When AgAuMg₂O₄ [Cmmm, No. 65] is calculated with r²SCAN (remark: doubtful: two programs disagree under PBEsol), the energy of mixing from MgAgO2 and MgAuO2 in the Cmmm structure is 10.46 meV/atom.